Calculations on Li2O4SbTl (space group No. 121) with AFQMC yield a cohesive energy Ec of 3.990 eV atom⁻¹.
Calculations on BCK (space group No. 194) with AFQMC yield a cohesive energy Ec of 4.592 eV atom⁻¹.
Calculations on AgAlGeO4 (space group I-4) with AFQMC yield a cohesive energy Ec of 5.081 eV atom⁻¹.
Calculations on aluminium monoxycarbide (space group No. 122) with AFQMC yield a cohesive energy Ec of 5.792 eV atom⁻¹.
Calculations on barium dioxide (space group No. 63) with AFQMC yield a cohesive energy Ec of 4.467 eV atom⁻¹.
With AFQMC, we obtain for ordered Ba0.5Sr0.5O2 (space group No. 65) a cohesive energy Ec of 4.512 eV atom⁻¹.
With AFQMC, we obtain for rhombohedral beta-CCuNS a cohesive energy Ec of 4.622 eV atom⁻¹.
With AFQMC, we obtain for ordered Sr0.5Ca0.5Br2 (space group No. 65) a cohesive energy Ec of 3.909 eV atom⁻¹.
With AFQMC, we obtain for S4SnTe (space group No. 10) a cohesive energy Ec of 3.131 eV atom⁻¹.
With AFQMC, we obtain for AlClIBr (space group P1) a cohesive energy Ec of 3.235 eV atom⁻¹.
Calculations on AsNO (space group No. 9) with AFQMC yield a cohesive energy Ec of 3.778 eV atom⁻¹.
With AFQMC, we obtain for H3ISi (space group No. 31) a cohesive energy Ec of 2.772 eV atom⁻¹.
With AFQMC, we obtain for Li2MgZnH6 (lithium magnesium zinc hydride) (space group No. 146) a cohesive energy Ec of 2.247 eV atom⁻¹.
Calculations on tellurium(IV) oxide (space group No. 15) with AFQMC yield a cohesive energy Ec of 3.614 eV atom⁻¹. In experiments on TeO2 (P41212), the cohesive energy is 3.57 eV per atom (heats of formation).
Calculations on Cs2H2SeTe (space group No. 1) with AFQMC yield a cohesive energy Ec of 2.635 eV atom⁻¹.
Calculations on AlInSSe (space group No. 156) with AFQMC yield a cohesive energy Ec of 3.728 eV atom⁻¹.